Simulation summary

BeAl2SiN4 (Pc) by r²SCAN => optical dielectric constant 4.23, frequency of the lowest Γ-point optical mode 252 cm^-1, maximum zone-center phonon frequency with LO-TO splitting 1016 cm^-1, average polar-mode frequency ⟨ω⟩ 654 cm^-1